Calculated properties

[WC] ordered Sn₁.₅Si₁.₅Pb (space group P3m1): enthalpy of formation = 0.29 eV atom⁻¹
[DFT-HSE06] Gd₃ScS (space group Pm-3m): enthalpy of formation = -0.70 eV atom⁻¹